{"compound": "HfO2(001) (monoclinic, aminated, 3.8 bridging NH2 + 3.8 bridging OH per nm²)", "system": "surface Hf atom (bonded to 5 O and N, and to N of the adsorbate; 1.2 Å below the adsorbate-free surface's top heavy atom) beside intact adsorbed N2H4, adsorbed at an areal density of 0.95/nm²", "method": "PBEsol ΔSCF on r2SCAN+rVV10 geometries", "remark": "its lab check passed, but had no case like this; the surface is metastable, as it has a lower form; its calibration, in a metal, may not carry over; less sure for a transition metal in a compound", "binding energy Eb of the hafnium 4f7/2 level with respect to the vacuum level of the surface without adsorbates (calibrated to one measured line) [eV]": 20.23}